Computed values

formula; symmetry; method; result
HfZr6Rh2; C2/m; DFT-r2SCAN; "occupation n_5d per Hf atom 2.9; band center ε_5d − E_F of occupied Hf states -2.18 eV; occupation n_4d per Zr atom 3.1; band center ε_4d − E_F of occupied Zr states -1.72 eV; occupation n_4d per Rh atom 8.3; band center ε_4d − E_F of occupied Rh states -3.12 eV"
Rb2BaCdF6; P21/c; DFT-r2SCAN; "occupation n_2p per F atom 5.8; centre of gravity of the occupied F 2p states with respect to the top of the valence band -1.27 eV"